DFT results

Within HISS, Ge_2O≡Ge dangling bond near the Ge(001)/Al<sub>2</sub>O<sub>3</sub> interface (0.3 Å into the Ge from interface 2, the lower (001) face of Ge against Al2O3, total charge 0, reaction: Ge-H + HF → Ge-F + H2) (remark: one path at one site in one model; not checked against measurements) is found to have an energy of the transition state with respect to a lone neutral passivated site and a free HF molecule of 1.79 eV and a reaction energy for infinitely separated reactants and products of 0.15 eV.
a Ge dangling bond (backed by three Ge) near the interface of HfO2 on Ge(001) (0.7 Å into the Ge from interface 2, the lower (001) face of Ge against HfO2, total charge 0, reaction: Ge-H + HF → Ge-F + H2) was studied in HSE06 (remark: one path at one site in one model; an end point may not be fully relaxed; more than one step, with one saddle converged; HSE06 and r2SCAN have different tops; not checked against measurements), where its energy of the transition state with respect to a lone neutral passivated site and a free HF molecule equals 0.43 eV.
a near-interface Ge dangling bond backed by three Ge, GeO<sub>2</sub> on Ge(001) (1.5 Å into the Ge from interface 2, total charge 0, reaction: Ge-H + HF → Ge-F + H2) was studied in r²SCAN (remark: one path at one site in one model; not checked against measurements), where its energy of the transition state with respect to a lone neutral passivated site and a free HF molecule equals 1.56 eV, its final-state energy minus the summed energies of the separate neutral passivated site and gas-phase HF molecule equals -0.07 eV and its reaction energy for infinitely separated reactants and products equals -0.28 eV.